First-principles data

crystal, system, method, remark, "core-level Zn 2p3/2 binding energy (from the vacuum level of the adsorbate-free surface, calibrated to one measured line) [eV]"
pristine wurtzite ZnO(10-10), "surface Zn atom (bonded to 3 O, and to O of the adsorbate; level with the adsorbate-free surface's top heavy atom) beside intact adsorbed EtOH, θ = 0.75 nm⁻²", HSE06 ΔSCF on r2SCAN+rVV10 geometries, "its calibration, in a metal, may not carry over", 1026.37